Formula; Symmetry; System; Functional; Remark; Result
CuZnAs; Cmc21; Si substituting for As, 1 in 8; GGA-PBEsol; -; DOS within ~0.4 eV of EF 0.119 states/eV per atom
In3Al5P6Sb2; Cm; neutral Cu interstitial, 48-atom cell; GGA-PBEsol; doubtful: a label or description may not fit the structure that was computed; DOS within ~0.4 eV of EF 0.084 states/eV per atom
La2TiIr4P3; P-4m2; neutral Ar interstitial, 30-atom cell; r2SCAN meta-GGA; -; DOS within ~0.4 eV of EF 0.494 states/eV per atom
Zn3Ga5; R-3m; neutral Zn vacancy, 32-atom cell; HSE06 hybrid DFT; doubtful; DOS within ~0.4 eV of EF 0.329 states/eV per atom
trigonal Sr3Al2SnO9; No. 164; -; HSE06 hybrid DFT; -; DOS within ~0.4 eV of EF 0.428 states/eV per atom
orthorhombic Lu3Ru2Ge3; No. 63; -; HSE06 hybrid DFT; -; DOS within ~0.4 eV of EF 0.293 states/eV per atom
monoclinic Y3Zn9Al2; No. 12; Cd-on-Al substitution (CdAl), 1 of 4 replaced; GGA-PBEsol; -; DOS within ~0.4 eV of EF 0.451 states/eV per atom
monoclinic Ti2Mo3Si3; No. 15; -; GGA-PBEsol; -; DOS within ~0.4 eV of EF 0.632 states/eV per atom
rhombohedral NaRuBi2O6; No. 146; neutral Na interstitial (Na_i), simulation box of 30 atoms; MS0; -; DOS within ~0.4 eV of EF 0.455 states/eV per atom
Heusler FeCo2Ge; -; -; optB86b-vdW; -; "DOS within ~0.4 eV of EF 1.179 states/eV per atom; spin polarization around the Fermi energy -67.25 %; largest local spin magnetic moment μ_spin 2.778 μ_B"
orthorhombic V3MoGe8; No. 71; -; r2SCAN meta-GGA; -; "DOS within ~0.4 eV of EF 0.406 states/eV per atom; mixing energy relative to MoGe2 and VGe2 in the I4/mmm structure -2.123 meV atom⁻¹"
trigonal WMo5N3; No. 156; -; r2SCAN+SOC; -; DOS within ~0.4 eV of EF 0.552 states/eV per atom
trigonal TaNb2CN2; No. 156; -; HSE06 hybrid DFT; -; DOS within ~0.4 eV of EF 0.237 states/eV per atom
cubic manganese aluminum; No. 221; Bi-on-Mn substitution (BiMn), 1 of 16 replaced; r2SCAN+rVV10; -; "DOS within ~0.4 eV of EF 0.525 states/eV per atom; spin polarization around the Fermi energy -43.96 %; largest local spin magnetic moment μ_spin 3.497 μ_B"
Cu3Au-type TaIr3; -; Mn-on-Ta substitution (MnTa), 1 of 8 replaced; MS-B86bl; -; "DOS within ~0.4 eV of EF 0.505 states/eV per atom; spin polarization around the Fermi energy 15.00 %; net spin magnetization integrated over the cell 3.645 μ_B; largest local spin magnetic moment μ_spin 3.715 μ_B"
tetragonal U2Co2Al; No. 127; -; HSE06 hybrid DFT; -; DOS within ~0.4 eV of EF 0.872 states/eV per atom
tetragonal HfV2WN2; No. 99; P-on-N substitution (P_N) (next to 4 Hf, 1 V and 1 W), doped with 25% phosphorus; rSCAN; -; DOS within ~0.4 eV of EF 0.602 states/eV per atom
orthorhombic NbV2C; No. 63; Mo-on-vanadium substitution (Mo_V), 1 of 12 replaced; HSE06 hybrid DFT; -; DOS within ~0.4 eV of EF 0.300 states/eV per atom
C14 Be2W; No. 194; -; SOGGA; -; DOS within ~0.4 eV of EF 0.246 states/eV per atom
hexagonal Zr5CuSb3; No. 193; Fe-on-Cu substitution (FeCu), 1 of 4 replaced; HISS; -; DOS within ~0.4 eV of EF 0.464 states/eV per atom
tetragonal NbMo2Pt; No. 131; -; optB88-vdW; -; DOS within ~0.4 eV of EF 1.117 states/eV per atom
hexagonal niobium monocarbide; No. 194; neutral C vacancy (VC) (site 1 of 2), simulation box of 48 atoms; r2SCAN meta-GGA; -; DOS within ~0.4 eV of EF 0.388 states/eV per atom
Ca2NiAuN; P4/mmm; neutral N vacancy, 30-atom cell; r2SCAN meta-GGA; -; "DOS within ~0.4 eV of EF 0.432 states/eV per atom; spin polarization around the Fermi energy -11.77 %; net spin magnetization integrated over the cell 2.032 μ_B; largest local spin magnetic moment μ_spin 0.444 μ_B"
tetragonal Ba2Mg4Sn3Sb; No. 115; Bi-on-Sb substitution (BiSb), 1 of 4 replaced; BEEF-vdW; doubtful; DOS within ~0.4 eV of EF 0.244 states/eV per atom